La$_2$Ir$_9$B$_6$ (#191) by r2SCAN -> interband ε$_2$ at 3 eV 13, interband ε$_2$ at 5 eV 12
Co$_2$Ga$_3$ (#164) by r2SCAN -> interband ε$_2$ at 3 eV 11, interband ε$_2$ at 5 eV 15
ScPtZnIn (#216) by r2SCAN -> interband ε$_2$ at 3 eV 10, interband ε$_2$ at 5 eV 8.7
InTe$_2$ (#12) by r2SCAN+rVV10 -> interband ε$_2$ at 0.5 eV 2.0, interband ε$_2$ at 0.75 eV 7.7, interband ε$_2$ at 1 eV 8.2, interband ε$_2$ at 1.25 eV 14, interband ε$_2$ at 1.5 eV 11, interband ε$_2$ at 2 eV 12